Calculations on the hydrogen interstitial adjacent to fluorine incorporated on the oxygen sublattice (H_{i}–F_{O}) in hafnon (HfSiO4) with DFT (r2SCAN) yield an E(0/2+) - E_VBM of 3.05 eV.
Calculations on O vacancy in Ba3Zr2O7 [I4/mmm] (site 2b at 0 0 0.5) with hybrid DFT (HSE06) (remark: further charges may be stable) yield an E(+/2+) - E_VBM of 3.47 eV, an E_CBM - E(+/2+) of 1.22 eV, an E(0/+) - E_VBM of 4.36 eV and an E_CBM - E(0/+) of 0.33 eV.